Computed values

When Ba4Cd4P4Br3Cl (space group R3m) is calculated with rev-vdW-DF2, the CBM effective mass is 0.17 m₀.
We ran r2SCAN meta-GGA on the (100) surface of Hf2AlSi2 (space group Immm) (9.6 Å film) and found that its calculated energy gap is 0.00 eV.